Calculated properties

## 4H-SiC (P63mc), Al on Si's site next to interstitial F, 4H polytype, charge 0, Cs symmetry, local vibrational mode: the 4th highest of 4, mostly of atoms other than the defect's F and Al, in a phonon gap
DFT (r2SCAN) results
remark: its lab check passed, but had no case like this
harmonic frequency ω: 701 cm^-1
wavenumber ν̃ in the harmonic approximation (C-13 rather than C-12 at a site 2.36 Å away from the defect's Al): 682 cm^-1

## gaseous MnCl, name: manganese monochloride
r2SCAN-D4//ωB97X-D3(BJ) results
remark: not checked against measurements
vertical ionisation energy (VIE): 8.10 eV
AIE: 7.93 eV
EA_v: 1.08 eV
adiabatic electron affinity: 1.11 eV
vertical detachment energy of the anion: 1.22 eV

## a-InGaZnO4 (cooling rate 270 K/ps), O atom (bonded to 2 Ga and 1 Zn; 3.55 Å from the defect) at interstitial H (charge -1; as H on metal; nearest metals Zn at 1.6 Å, In at 1.9 Å, Zn at 2.9 Å, In at 3.1 Å and Ga at 3.2 Å)
DFT (r2SCAN) results
remark: such values missed their lab check; a learned potential made the glass; usually not the lowest form at this charge; the sign means little, as η is near 1
C_Q(¹⁷O): -3.73 MHz
quadrupole asymmetry parameter η: 0.98

## W/W via interface, bcc (110) on both sides, with 7 H atoms/nm² at the interface, listed in order from bottom to top, close-packed rows aligned in plane
PBEsol + Landauer transport results
remark: the same calculation in r2SCAN missed its lab check on sharp joins of pure metals; an idealized interface
specific resistance: 0.412 fΩ m²
mean reflection coefficient for electrons: 26.8 %
G/A (Landauer): 0.6511 ×10¹⁵ S/m²

## Al substituting for Co at the Σ11 (113)[1-10] symmetric tilt grain boundary in fluorite CoSi2, 1.07 solute atoms per nm²
PBEsol + Landauer transport results
remark: the same calculation in r2SCAN missed its lab check on pure metals' clean boundaries; may not be converged
segregation-induced change in GB specific resistance: 0.31 fΩ m²
specific resistance: 2.18 fΩ m²
mean reflection coefficient for electrons: 63.9 %
G/A (Landauer): 0.2925 ×10¹⁵ S/m²

## [Ru(NH2OH)2(H2O)4]³⁺ + NH2OH ⇌ [Ru(NH2OH)3(H2O)3]³⁺ + H2O in water, ligand, in any protonation state: hydroxylamine
r2SCAN-D4/SMD//B3LYP-D4 with 12 explicit outer waters results
remark: the same calculation in ωB97M-V/SMD missed its lab check; the method's mean absolute error on like measurements is 1.9 log units
decadic logarithm of the complexation constant at 25 °C: 7.0

## β-Si3N4(0001) with 6.0 NH2 and 6.0 NH per nm², band of the scissor of NH2 bonded to Si (2 modes per cell) at the reacting site before the step N-H* + SiMe2(NMe2)2 → N-SiMe(NMe2)2* + CH4, 1.5 nm² cell
r2SCAN+rVV10 results
remark: not checked against measurements
infrared intensity per cell for polarization perpendicular to the surface: 62 km/mol

## the gas-phase reaction BH2(iBu) → BH2 + iBu
a collision-limit estimate on PBE0-D3(BJ) results
remark: not checked against measurements
upper-bound log10 k(p→∞) at 200 °C, with k in s⁻¹: -27.8
upper-bound log10 k(p→∞) at 300 °C, with k in s⁻¹: -19.7
upper-bound log10 k(p→∞) at 400 °C, with k in s⁻¹: -14.0

## hydroxylated α-cristobalite SiO2(101) (single silanols, 4.9 OH/nm²), band of the rock of CH3 bonded to N (mixed with the antisymmetric deformation of CH3 bonded to N; N-C stretch of CH3 bonded to N; the highest in wavenumber of 3 such; one mode per cell) at the reacting site after the step O-Hf(C5H5)(NMe2)2* → O-HfH(C5H5)(NMe2)* + MeN=CH2 (earlier: HfCp(NMe2)3 binds at O-H and loses NMe2 as HNMe2), simulation cell of 1.6 nm²
DFT-PBEsol results
remark: not checked against measurements; the product may have lower forms
infrared intensity per cell for polarization perpendicular to the surface: 13 km/mol

## BaNb7O9 (P4/mmm), DFT-r2SCAN optimised crystal structure
HSE06 + Boltzmann transport with a constant mean free path results
remark: the same calculation in r2SCAN missed its lab check; so anisotropic that a polycrystal's value can lie far from the mean
low-field Hall coefficient R0 for H ∥ a at T = 295 K: 2.92 ×10⁻¹⁰ m³/C
low-field ordinary Hall coeff. (295 K, B ∥ c, n-type negative): -8.05 ×10⁻¹⁰ m³/C
directionally averaged low-field Hall coefficient R0 at T = 295 K: -0.737 ×10⁻¹⁰ m³/C

## adsorbed C2H4 on the Si0.5Ge0.5(100)-2×1 surface with singly H-terminated dimers (one H per dimer atom), adsorbed as the whole molecule, 0.82 per square nanometre
r2SCAN+rVV10 results
remark: one random arrangement of the alloy; at best metastable, as a reacted form is lower in r2SCAN+rVV10
total Bader charge summed over the adsorbate atoms, net of nuclear charge: -0.01 e
adsorbate-induced shift of the vacuum level: -0.06 eV

## interstitial Zn in amorphous AlN, net charge +1, Fermi energy at midgap, cell average over ground-state sites
PBEsol on r2SCAN geometries results
remark: not checked against measurements; a learned potential made the glass
solution energy with respect to elemental bulk Zn: 1.46 eV
solution energy referenced to the isolated Zn atom: -0.12 eV

## the reaction Ta(CH3CH(CH2)CH3)Br4* → Ta(CH3C(CH2)CH3)Br4* + H* on Al-terminated Al3Ta(110)
RPBE//rev-vdW-DF2 results
remark: this method puts whole depositions too far uphill
reaction energy relative to isolated adsorbed species, without coadsorbate interactions: 0.96 eV

## clean RuAl(110) surface, Ti atom (bonded to 4 I, and to 2 Ru and 2 Al of the surface) of intact adsorbed TiI4, surface coverage 1.00 nm⁻²
PBEsol ΔSCF on r2SCAN+rVV10 geometries results
remark: its lab check passed, but had no case like this; partly dissociated, with a bond stretched by over 18%; its calibration, in a metal, may not carry over; at best metastable, as a reacted form is lower; less sure for a transition metal in a compound
Ti 2p3/2 core-level binding energy (CLBE, Fermi-level reference, aligned to one measured peak): 454.34 eV

## polar orthorhombic (Pca21) ZrO2 with Mg on 3.12% of the cation sites and compensating vacancies on 1.56% of the O sites, stress-free, one quasi-random Zr31MgO63 cell, single domain, axis 1 the long one and 3 along the polarization as counted from fluorite
hybrid DFT (HSE06) results
remark: not checked against measurements
C44: 83 GPa
C55: 72 GPa
C66: 111 GPa

## hydroxylated α-Al2O3(0001), with 15.3 bridging OH per nm², band of the bend of OH bonded to two Al (the highest in wavenumber of 4 such; one mode per cell) at the reacting site before the step O-H* + SiMe3Cl → O-SiMe3* + HCl, 1.4 nm² cell
DFT-PBEsol results
remark: such values missed their lab check in r2SCAN+rVV10
harmonic frequency ω: 960 cm^-1